Task: estimate the DD-RSH-CAM with spin-orbit coupling result for Ba<sub>3</sub>HfO<sub>5</sub> (space group P4/mmm, No. 123).
Answer: offset of the lowest direct gap above the band gap calculated with DD-RSH-CAM 0.04 eV

Q: What does DD-RSH-CAM with spin-orbit coupling give for AgBiS<sub>2</sub> (space group C2/c, No. 15)?
A: The offset of the lowest direct gap above the band gap calculated with DD-RSH-CAM is 0.37 eV.

Task: estimate the DD-RSH-CAM with spin-orbit coupling result for AgCl<sub>6</sub>Cs<sub>2</sub>Lu (space group Fm-3m, No. 225).
Answer: offset of the lowest direct gap above the band gap calculated with DD-RSH-CAM 0.69 eV

Q: What does DD-RSH-CAM with spin-orbit coupling give for HfN<sub>2</sub>Ra (space group P4/nmm, No. 129)?
A: The offset of the lowest direct gap above the band gap calculated with DD-RSH-CAM is 0.14 eV.

Q: What does DD-RSH-CAM with spin-orbit coupling give for Cu2GaAlTe4 (space group I-4)?
A: The offset of the lowest direct gap above the band gap calculated with DD-RSH-CAM is 0.13 eV.

Q: What does DD-RSH-CAM with spin-orbit coupling give for LiBaAl3N4 (space group P42/m)?
A: The offset of the lowest direct gap above the band gap calculated with DD-RSH-CAM is 0.11 eV.

Q: What does DD-RSH-CAM with spin-orbit coupling give for BeGa<sub>2</sub>O<sub>8</sub>Si<sub>2</sub> (space group I4<sub>1</sub>/acd, No. 142)?
A: The offset of the lowest direct gap above the band gap calculated with DD-RSH-CAM is 0.08 eV.

Q: What does DD-RSH-CAM with spin-orbit coupling give for BaCaMgH6 (space group R3)?
A: The offset of the lowest direct gap above the band gap calculated with DD-RSH-CAM is 0.08 eV.

Task: estimate the DD-RSH-CAM with spin-orbit coupling result for Al2GeSe4 (space group R-3m).
Answer: offset of the lowest direct gap above the band gap calculated with DD-RSH-CAM 0.63 eV

Q: What does DD-RSH-CAM with spin-orbit coupling give for Cs2AgScCl6 (space group Fm-3m)?
A: The offset of the lowest direct gap above the band gap calculated with DD-RSH-CAM is 0.07 eV.

Q: What does DD-RSH-CAM give for Cu<sub>4</sub>Dy<sub>4</sub>K<sub>2</sub>S<sub>9</sub> (space group C2/m, No. 12) (remark: 4f levels left out)?
A: The offset of the lowest direct gap above the band gap calculated with DD-RSH-CAM is 0.26 eV.

Q: What does DD-RSH-CAM give for LiCaP (space group Pnma)?
A: The offset of the lowest direct gap above the band gap calculated with DD-RSH-CAM is 0.00 eV.

Q: What does DD-RSH-CAM with spin-orbit coupling give for Ag<sub>2</sub>BaSe<sub>4</sub>Si (space group I-42m, No. 121)?
A: The offset of the lowest direct gap above the band gap calculated with DD-RSH-CAM is 0.50 eV.

Q: What does DD-RSH-CAM give for open-framework Si (Si24) (space group Cmcm)?
A: The offset of the lowest direct gap above the band gap calculated with DD-RSH-CAM is 0.07 eV.

Task: estimate the DD-RSH-CAM with spin-orbit coupling result for Ge<sub>3</sub>Ir<sub>5</sub>Li<sub>3</sub>Os<sub>3</sub>Sn<sub>5</sub>Ta<sub>8</sub> (space group Pmm2, No. 25).
Answer: offset of the lowest direct gap above the band gap calculated with DD-RSH-CAM 0.38 eV

Q: What does DD-RSH-CAM with spin-orbit coupling give for LiBiS2 (space group C2/c)?
A: The offset of the lowest direct gap above the band gap calculated with DD-RSH-CAM is 0.15 eV.

Task: estimate the DD-RSH-CAM with spin-orbit coupling result for Ba2AgInTe4 (space group I-42m).
Answer: offset of the lowest direct gap above the band gap calculated with DD-RSH-CAM 0.09 eV

Q: What does DD-RSH-CAM with spin-orbit coupling give for Al<sub>13</sub>MgNaTe<sub>20</sub> (space group P1, No. 1)?
A: The offset of the lowest direct gap above the band gap calculated with DD-RSH-CAM is 0.07 eV.

Task: estimate the DD-RSH-CAM with spin-orbit coupling result for Ag<sub>3</sub>BiF<sub>6</sub> (space group P2<sub>1</sub>/c, No. 14).
Answer: offset of the lowest direct gap above the band gap calculated with DD-RSH-CAM 0.44 eV

Task: estimate the DD-RSH-CAM with spin-orbit coupling result for luzonite-type In<sub>0.25</sub>Ga<sub>0.75</sub>As.
Answer: offset of the lowest direct gap above the band gap calculated with DD-RSH-CAM 0.00 eV

Task: estimate the DD-RSH-CAM with spin-orbit coupling result for O<sub>8</sub>Pb<sub>2</sub>TiZr (space group P2/c, No. 13).
Answer: offset of the lowest direct gap above the band gap calculated with DD-RSH-CAM 0.15 eV

Task: estimate the DD-RSH-CAM with spin-orbit coupling result for F<sub>9</sub>NbSe (space group R3, No. 146).
Answer: offset of the lowest direct gap above the band gap calculated with DD-RSH-CAM 0.00 eV

Task: estimate the DD-RSH-CAM with spin-orbit coupling result for Mg<sub>5</sub>Se<sub>8</sub>Sr<sub>3</sub> (space group R-3m, No. 166).
Answer: offset of the lowest direct gap above the band gap calculated with DD-RSH-CAM 0.13 eV

Task: estimate the DD-RSH-CAM with spin-orbit coupling result for Ba<sub>2</sub>K<sub>2</sub>O<sub>12</sub>Ta<sub>2</sub>TiZr (space group R-3m, No. 166).
Answer: offset of the lowest direct gap above the band gap calculated with DD-RSH-CAM 0.00 eV